Simulation summary

[Cd(C₆H₅O₇)(OH)(H₂O)]²⁻ dianion in the aqueous phase, roughly trigonal bipyramidal, singlet, ligand bound by 1 alcohol OH and 2 carboxyl O, protonated at coordinated alcohol O; ligand, in any protonation state: citrate by ωB97M-V/SMD//B3LYP-D4 with no outer waters => lowest Wiberg bond order from Cd to the ligand's carboxyl O 0.09, highest Wiberg bond order from Cd to the ligand's carboxyl O 0.12, Wiberg bond order from Cd to the ligand's alcohol OH 0.09, Wiberg bond order from Cd to hydroxide 0.30, Wiberg bond order from Cd to water 0.06